Calculated properties

PBEsol on rescaled r2SCAN geometries predicts that a suspended (010)-oriented film, 1.24 nm in thickness, of TiSi<sub>2</sub> [Fddd, no. 70] (ordered chlorine adatoms on the upper surface at 4.9 per nm², 18 atomic planes, both surfaces ending in silicon and cut 0.72 Å above the nearest underlying titanium plane, axes a, b, c in order of increasing length) has a DOS at E<sub>F</sub> per conductor atom of 0.413 states/(eV atom).